bare Cu(111) surface, reaction Ru(EtCp)2 → Ru(EtCp)* + EtCp* (Ru(EtCp)2 = bis(ethylcyclopentadienyl)ruthenium) at a full inhibitor layer of butylphosphonic acid (bound by BuPO3H2 → PC4H10O3* + ½ H2; 5.4 per nm²), less one molecule per cell,, 1.48 nm² slab cell, gas phase at 10 Pa | transition-state theory on r2SCAN+rVV10 (remark: not checked against measurements; a surface atom is drawn up, over an unknown barrier; from a constrained structure, not a true saddle; the inhibitors move aside, over an unknown barrier; the reference layer relaxed to a lower form; with estimated vibrations) | log10 of the rate constant of the reaction from the adsorbed state in s⁻¹ (250 °C): -26.5
amorphous SiO2 with 4.1 OH per nm² after the reaction O-H* + CoCp2 → O-Co(C5H5)* + CpH, reaction Co(C5H5)* + H2 → CoH(C5H5)* + H* (with that H on an atom that held the fragment), 1.45 nm² slab cell, gas phase at 10 Pa | transition-state theory on optB88-vdW//r2SCAN+rVV10 (remark: not checked against measurements; a spin crossing wasn't calculated; an unconfirmed saddle; one patch of a glass that a learned potential made; the precursor's own reaction is doubtful; the slab has a lower form; with estimated vibrations) | log10 of the rate constant of the reaction from the adsorbed state in s⁻¹ (250 °C): 1.7
amorphous HfO2 surface bearing 6.7 OH groups per nm², reaction O-H* + HfCp(NMe2)3 → O-Hf(C5H5)(NMe2)2* + HNMe2 (HfCp(NMe2)3 = (cyclopentadienyl)tris(dimethylamido)hafnium) at a full inhibitor layer of octylphosphonic acid (bound by OctPO3H2 + OH* → PC8H17O3* + H* + H2O; 5.0 per nm²), less one molecule per cell,, 1.19 nm² slab cell, gas phase at 10 Pa | transition-state theory on optB88-vdW//r2SCAN+rVV10 (remark: not checked against measurements; from a constrained structure, not a true saddle; one patch of a glass that a learned potential made; the reference layer relaxed to a lower form; with estimated vibrations) | log10 of the rate constant of the reaction from the adsorbed state in s⁻¹ (250 °C): -67.3
bare W(110), reaction Ru(EtCp)2 → Ru(EtCp)* + EtCp* (Ru(EtCp)2 = bis(ethylcyclopentadienyl)ruthenium) at a full inhibitor layer of aniline (bound by aniline → C6H6N* + ½ H2; 2.7 per nm²), 1.48 nm² cell, gas at 10 Pa | transition-state theory on rev-vdW-DF2//r2SCAN+rVV10 (remark: not checked against measurements; a structure isn't fully relaxed; from a constrained structure, not a true saddle; with estimated vibrations) | log10 of the rate constant of the reaction from the adsorbed state in s⁻¹ (250 °C): -33.0
TiN(100) (clean surface), reaction NiCp2 → Ni(C5H5)* + C5H5* (NiCp2 = bis(cyclopentadienyl)nickel) at a full inhibitor layer of aniline (bound by aniline → C6H6N* + ½ H2; 4.5 per nm²), less one molecule per cell,, 1.78 nm² slab cell, gas phase at 10 Pa | transition-state theory on rev-vdW-DF2//r2SCAN+rVV10 (remark: not checked against measurements; from a constrained structure, not a true saddle; with estimated vibrations) | log10 of the rate constant of the reaction from the adsorbed state in s⁻¹ (250 °C): -22.0